Simulation summary

DD-PBE0 on HSE06 geometries predicts that Rh on the Zn site in OZn (charge +2, spin 1/2, about Cs symmetry, nucleus: Zn with 4 O at 1.94 to 2.06 Å, 3.42 Å from the atom with the most spin, mean of 2 alike) (remark: the isotropic part lacks core polarization) has an isotropic ⁶⁷Zn hyperfine coupling a of 2.97 MHz and an axial ⁶⁷Zn hyperfine coupling b (A∥ = a + 2b) of 0.73 MHz.
DD-PBE0 on HSE06 geometries predicts that the complex formed by Zn on the Al site and Hf on the Al site in AlN (charge +1, spin 1/2, about Cs symmetry, nucleus: Zn with 4 N at 1.96 to 2.19 Å, part of the defect, 2.19 Å from the atom with the most spin) (remark: the isotropic part lacks core polarization) has an isotropic ⁶⁷Zn hyperfine coupling a of -54.4 MHz and an axial ⁶⁷Zn hyperfine coupling b (A∥ = a + 2b) of 9.33 MHz.